Cl₆Fr₂KSc in Fm3̄m, No. 225
functional: r2SCAN+rVV10
enthalpy of formation: -2.47 eV/atom

BaCoF₅ in C2/m, No. 12
functional: r2SCAN+U
splitting between the top valence band and the next same-spin band: 0.23 eV

AlBiS₅Sr₂ in Cmc2₁, No. 36
functional: r2SCAN
elastic modulus c11: 106 GPa
elastic modulus c12: 30.6 GPa
elastic modulus c13: 31.5 GPa
elastic modulus c22: 67.0 GPa
elastic modulus c23: 38.7 GPa
elastic modulus c33: 66.6 GPa

platinum(IV) pyrophosphate in P2₁/c, No. 14
functional: r2SCAN
modulus of rigidity (G): 48.3 GPa
Young's modulus E: 123 GPa
transverse contraction ratio: 0.27
density ρ: 5.02 g/cc
bulk modulus under hydrostatic loading: 85.2 GPa
AU: 1.9
lab value: PtP2O7 (phase not stated): density 4.85 g/cm³